{"compound": "Pr12Ni6Zn", "space_group": "Im-3", "method": "r2SCAN with the coupling to phonons", "γ (r2SCAN, with SOC correction if any) [mJ/(mol K²)]": 54.41}
{"compound": "Ni2Zn3Si", "space_group": "Fd-3m", "method": "r2SCAN with the coupling to phonons", "γ (r2SCAN, with SOC correction if any) [mJ/(mol K²)]": 5.32}